Computed values

compound, symmetry, case, theory, remark, enthalpy of formation [eV/atom]
AlBN₂, "Cm, no. 8", -, LDA, doubtful: it includes the strain energy of another functional's geometry, -1.53
TiSiC₂, "P6₃mc, no. 186", -, LDA, doubtful: it includes the strain energy of another functional's geometry, -0.08
LuScOs₄, "P6₃mc, no. 186", -, PBE, -, -0.35
Si2GeO6, C2, -, BLYP+D3, -, -2.34
Co3NiB2, Cmmm, -, rVV10, doubtful: it includes the strain energy of another functional's geometry, -0.18
Ag₄Al₃GaO₄Se₄, "R3m, no. 160", -, SevenNet-0 (machine-learned potential), doubtful: it includes the strain energy of another functional's geometry, -0.92
TaVNb₂O₁₀, "Cm, no. 8", -, r2SCAN, -, -2.82
AlB5N6, Cm, -, LDA, doubtful: it includes the strain energy of another functional's geometry, -1.30
Zr₃VN₄, "Cmmm, no. 65", -, MACE-MPA-0 (machine-learned potential), -, -1.50
AlB3Sb4, P-43m, -, PBE, -, 0.41
ScLuO3, C2/m, -, LAK, doubtful: it includes the strain energy of another functional's geometry, -3.87
GaScN₂, "R3m, no. 160", -, PBE, doubtful: it includes the strain energy of another functional's geometry, -0.96
RhCo, "P6̄m2, no. 187", -, PBE, -, 0.05
SnPt2S2TeSe3, -, sheet, LAK, -, -0.40
GaAlSb2, R3m, -, LAK, doubtful: it includes the strain energy of another functional's geometry, -0.25
PtCu5, C2/m, -, MACE-MPA-0 (machine-learned potential), -, -0.09
CsNaAu₂, "P4/mmm, no. 123", -, SevenNet-l3i5 (machine-learned potential), -, -0.27
HfTa₃Se₅O₃, "Pmm2, no. 25", -, LDA, doubtful: it includes the strain energy of another functional's geometry, -1.61
AgInBr₄, "P2₁/c, no. 14", -, PBEsol, -, -0.76
HfTiSi₄, "P2/c, no. 13", -, PET-OMAD-S (machine-learned potential), -, -0.63
GeSnO₄, "P2₁, no. 4", -, MACE-MPA-0 (machine-learned potential), -, -1.65
Mg2GeSiO6, R3, -, WC, doubtful: it includes the strain energy of another functional's geometry, -2.50
Bi5SbSe9, -, sheet, LDA, doubtful: it includes the strain energy of another functional's geometry, -0.25
zinc-blende SiGe, -, -, LDA, -, 0.02